Simulation summary

1. CsCl-type MgSc: r2SCAN meta-GGA bulk modulus 53 GPa
2. Cs3SO4F [P-43m]: SevenNet-0 (machine-learned potential) bulk modulus 24 GPa
3. Ti4Si3Pd [P4/mmm]: GGA-PBEsol bulk modulus 161 GPa
4. Cu2Al2SeS3 [Pm]: GGA-PBEsol bulk modulus 13 GPa